DFT results

crystal, functional, remark, result
P21/c MoO2(10-1) on I4/mmm Bi2O2Te(112), r²SCAN+rVV10 with HSE06 band edges, this method failed a lab check: a barrier's change between two metals on one substrate, hole barrier 0.750 eV
P21/c MoO2(10-1) on F-43m CuCl(110), r²SCAN+rVV10, this method failed a lab check: work of separation, work of separation 0.236 J/m²
orthorhombic Cu₂SnTe₃(010)/cubic gallium arsenide (100) interface, r²SCAN+rVV10 with HSE06 band edges, this method failed a lab check: a barrier's change between two metals on one substrate, electron barrier 0.732 eV; hole barrier 0.574 eV
Cmcm NiB(010) on Pmn21 Cu2ZnSiS4(010), r²SCAN+rVV10, this method failed a lab check: work of separation, work of separation 1.10 J/m²